DFT results

* orthorhombic Ir₂La₂TiZr (space group Ibam): r²SCAN Drude plasma frequency 3.28 eV, √⟨v_F²⟩ 3.00 ×10⁵ m/s, ρ0λ product 15.0 ×10⁻¹⁶ Ω m², minimum plasma frequency 2.95 eV, largest principal plasma frequency 3.47 eV, resistivity–mean free path product along the best axis 13.4 ×10⁻¹⁶ Ω m²
* Ni6Cu5In (space group P2/m): r²SCAN Drude plasma frequency 4.42 eV, √⟨v_F²⟩ 3.65 ×10⁵ m/s, ρ0λ product 10.3 ×10⁻¹⁶ Ω m², minimum plasma frequency 3.90 eV, largest principal plasma frequency 4.88 eV, resistivity–mean free path product along the best axis 9.03 ×10⁻¹⁶ Ω m²
* monoclinic Ca₂MgO₆Pt (space group C2/m): r²SCAN Drude plasma frequency 1.76 eV, √⟨v_F²⟩ 2.02 ×10⁵ m/s, ρ0λ product 34.4 ×10⁻¹⁶ Ω m², minimum plasma frequency 1.58 eV, largest principal plasma frequency 1.91 eV, resistivity–mean free path product along the best axis 30.8 ×10⁻¹⁶ Ω m²
* tetragonal Cs₂In₃ (space group I4/mmm): r²SCAN Drude plasma frequency 0.47 eV, √⟨v_F²⟩ 3.49 ×10⁵ m/s, ρ0λ product 953 ×10⁻¹⁶ Ω m², minimum plasma frequency 0.13 eV, largest principal plasma frequency 0.57 eV, resistivity–mean free path product along the best axis 680 ×10⁻¹⁶ Ω m²
* monoclinic In₂Te₃U (space group C2/m): r²SCAN+rVV10 Drude plasma frequency 1.57 eV, √⟨v_F²⟩ 2.80 ×10⁵ m/s, ρ0λ product 59.1 ×10⁻¹⁶ Ω m², minimum plasma frequency 1.16 eV, largest principal plasma frequency 2.03 eV, resistivity–mean free path product along the best axis 37.2 ×10⁻¹⁶ Ω m²
* orthorhombic La₃Si₄Y₃ (space group Amm2): r²SCAN Drude plasma frequency 2.04 eV, √⟨v_F²⟩ 2.40 ×10⁵ m/s, ρ0λ product 30.9 ×10⁻¹⁶ Ω m², minimum plasma frequency 1.78 eV, largest principal plasma frequency 2.35 eV, resistivity–mean free path product along the best axis 23.8 ×10⁻¹⁶ Ω m²
* hexagonal Hf₅PdSb₃ (space group P6₃/mcm): r²SCAN Drude plasma frequency 2.69 eV, √⟨v_F²⟩ 3.15 ×10⁵ m/s, ρ0λ product 24.0 ×10⁻¹⁶ Ω m², minimum plasma frequency 1.99 eV, largest principal plasma frequency 3.70 eV, resistivity–mean free path product along the best axis 13.5 ×10⁻¹⁶ Ω m²
* HfTiCoNi (space group F-43m): r²SCAN Drude plasma frequency 4.33 eV, √⟨v_F²⟩ 3.74 ×10⁵ m/s, ρ0λ product 10.2 ×10⁻¹⁶ Ω m², charge-current spin polarization Pj 22 %
* orthorhombic BC₂Hf₄ (space group Cmcm): r²SCAN Drude plasma frequency 2.99 eV, √⟨v_F²⟩ 3.36 ×10⁵ m/s, ρ0λ product 19.5 ×10⁻¹⁶ Ω m², minimum plasma frequency 2.32 eV, largest principal plasma frequency 3.65 eV, resistivity–mean free path product along the best axis 13.5 ×10⁻¹⁶ Ω m²
* hexagonal BLaRh₄ (space group P6/mmm): r²SCAN Drude plasma frequency 3.87 eV, √⟨v_F²⟩ 3.03 ×10⁵ m/s, ρ0λ product 10.8 ×10⁻¹⁶ Ω m², minimum plasma frequency 3.23 eV, largest principal plasma frequency 4.91 eV, resistivity–mean free path product along the best axis 7.17 ×10⁻¹⁶ Ω m²
* orthorhombic O₆PtRh₂Zn (space group Cmmm): r²SCAN Drude plasma frequency 2.12 eV, √⟨v_F²⟩ 2.00 ×10⁵ m/s, ρ0λ product 27.0 ×10⁻¹⁶ Ω m², minimum plasma frequency 1.27 eV, largest principal plasma frequency 3.06 eV, resistivity–mean free path product along the best axis 17.0 ×10⁻¹⁶ Ω m²
* cubic AuInMnPd (space group F4̄3m): r²SCAN Drude plasma frequency 7.35 eV, √⟨v_F²⟩ 9.90 ×10⁵ m/s, ρ0λ product 9.43 ×10⁻¹⁶ Ω m², charge-current spin polarization Pj 30 %
* trigonal Ge₂Ni₂Zn (space group P3̄m1): r²SCAN Drude plasma frequency 4.79 eV, √⟨v_F²⟩ 7.34 ×10⁵ m/s, ρ0λ product 16.1 ×10⁻¹⁶ Ω m², minimum plasma frequency 4.65 eV, largest principal plasma frequency 5.08 eV, resistivity–mean free path product along the best axis 14.4 ×10⁻¹⁶ Ω m²
* monoclinic Pt₃Rh₃W₂ (space group Pm): r²SCAN Drude plasma frequency 3.18 eV, √⟨v_F²⟩ 2.43 ×10⁵ m/s, ρ0λ product 14.5 ×10⁻¹⁶ Ω m², minimum plasma frequency 3.01 eV, largest principal plasma frequency 3.28 eV, resistivity–mean free path product along the best axis 13.0 ×10⁻¹⁶ Ω m²
* rhombohedral AuLa₂Rh₃ (space group R3̄m): r²SCAN Drude plasma frequency 3.63 eV, √⟨v_F²⟩ 3.88 ×10⁵ m/s, ρ0λ product 15.1 ×10⁻¹⁶ Ω m², minimum plasma frequency 3.59 eV, largest principal plasma frequency 3.64 eV, resistivity–mean free path product along the best axis 14.7 ×10⁻¹⁶ Ω m²
* tetragonal Ru₅Ti₄W (space group P4/mmm): r²SCAN Drude plasma frequency 4.05 eV, √⟨v_F²⟩ 4.69 ×10⁵ m/s, ρ0λ product 15.5 ×10⁻¹⁶ Ω m², minimum plasma frequency 2.70 eV, largest principal plasma frequency 4.58 eV, resistivity–mean free path product along the best axis 12.1 ×10⁻¹⁶ Ω m²
* tetragonal Ca₂Ga₄PdPt₃ (space group P4̄m2): r²SCAN Drude plasma frequency 4.14 eV, √⟨v_F²⟩ 5.08 ×10⁵ m/s, ρ0λ product 15.6 ×10⁻¹⁶ Ω m², minimum plasma frequency 3.49 eV, largest principal plasma frequency 4.43 eV, resistivity–mean free path product along the best axis 13.0 ×10⁻¹⁶ Ω m²
* Cs2MgU2Te6 (space group C2/m): r²SCAN+rVV10 Drude plasma frequency 0.23 eV, √⟨v_F²⟩ 0.92 ×10⁵ m/s, ρ0λ product 964 ×10⁻¹⁶ Ω m², minimum plasma frequency 0.03 eV, largest principal plasma frequency 0.31 eV, resistivity–mean free path product along the best axis 538 ×10⁻¹⁶ Ω m²
* monoclinic InO₆Sr₂Te (space group P2₁/c): r²SCAN Drude plasma frequency 2.72 eV, √⟨v_F²⟩ 5.27 ×10⁵ m/s, ρ0λ product 36.5 ×10⁻¹⁶ Ω m², minimum plasma frequency 2.56 eV, largest principal plasma frequency 2.90 eV, resistivity–mean free path product along the best axis 31.7 ×10⁻¹⁶ Ω m²
* orthorhombic Cu₄Nd₃Sn₄ (space group Immm): r²SCAN Drude plasma frequency 2.99 eV, √⟨v_F²⟩ 6.13 ×10⁵ m/s, ρ0λ product 35.4 ×10⁻¹⁶ Ω m², minimum plasma frequency 2.44 eV, largest principal plasma frequency 3.66 eV, resistivity–mean free path product along the best axis 24.6 ×10⁻¹⁶ Ω m²
* orthorhombic BaIrSn₂ (space group Cmcm): r²SCAN Drude plasma frequency 3.94 eV, √⟨v_F²⟩ 6.12 ×10⁵ m/s, ρ0λ product 20.0 ×10⁻¹⁶ Ω m², minimum plasma frequency 2.82 eV, largest principal plasma frequency 4.64 eV, resistivity–mean free path product along the best axis 14.8 ×10⁻¹⁶ Ω m²
* tetragonal SiTbTi (space group P4/nmm): r²SCAN Drude plasma frequency 2.43 eV, √⟨v_F²⟩ 3.44 ×10⁵ m/s, ρ0λ product 30.0 ×10⁻¹⁶ Ω m², minimum plasma frequency 0.39 eV, largest principal plasma frequency 2.96 eV, resistivity–mean free path product along the best axis 20.3 ×10⁻¹⁶ Ω m²
* Sr4InGa3 (space group Pmm2): r²SCAN Drude plasma frequency 2.75 eV, √⟨v_F²⟩ 3.66 ×10⁵ m/s, ρ0λ product 25.4 ×10⁻¹⁶ Ω m², minimum plasma frequency 1.18 eV, largest principal plasma frequency 3.57 eV, resistivity–mean free path product along the best axis 15.9 ×10⁻¹⁶ Ω m²
* cubic InPt₂Zr (space group Fm3̄m): r²SCAN Drude plasma frequency 5.93 eV, √⟨v_F²⟩ 6.85 ×10⁵ m/s, ρ0λ product 9.85 ×10⁻¹⁶ Ω m²